DFT results

At the PBE0-D3(BJ)//ωB97X-D3(BJ) level, the BH2(AsH3)⁻/BH3(AsH3) DEA channel (gas phase, H atom loss with anion rearrangement) (remark: not checked against measurements) shows a thermodynamic threshold energy at 0 K of 0.54 eV.